DFT results

ordered Mg0.5Zn0.5O in #26, Mn substitutional on Zn, chemically ordered alloy / hybrid DFT (HSE06) / nearest-neighbour distance dNN of Mn (neighbour: O), charge +2 1.77 angstrom / off-center displacement of Mn (charge state +2) 0.05 angstrom / nearest-neighbour distance dNN of Mn (neighbour: O), charge +1 1.83 angstrom / off-center displacement of Mn (charge state +1) 0.04 angstrom / nearest-neighbour distance dNN of Mn (neighbour: O), charge 0 2.03 angstrom / off-center displacement of Mn (charge state 0) 0.02 angstrom
corundum-type gallium oxide, Mn interstitial / DD-RSH-CAM / nearest-neighbour distance dNN of Mn (neighbour: O), charge +7 1.87 angstrom / nearest-neighbour distance dNN of Mn (neighbour: O), charge +4 1.86 angstrom / nearest-neighbour distance dNN of Mn (neighbour: O), charge +3 1.87 angstrom / nearest-neighbour distance dNN of Mn (neighbour: O), charge +2 2.07 angstrom / nearest-neighbour distance dNN of Mn (neighbour: O), charge +1 2.06 angstrom
Pb2ZrTiO6 in R3m, Mn on Pb's site, on the 3a site with 9 O neighbours at a mean 2.77 Å / DFT (r2SCAN) (remark: this charge state isn't settled) / nearest-neighbour distance dNN of Mn (neighbour: O), charge -1 2.12 angstrom / off-center displacement of Mn (charge state -1) 0.72 angstrom
hafnium oxide in #29, Mn interstitial / DFT (r2SCAN) (remark: this charge state isn't settled) / nearest-neighbour distance dNN of Mn (neighbour: O), charge +5 1.86 angstrom / nearest-neighbour distance dNN of Mn (neighbour: O), charge +1 1.91 angstrom / nearest-neighbour distance dNN of Mn (neighbour: O), charge 0 1.91 angstrom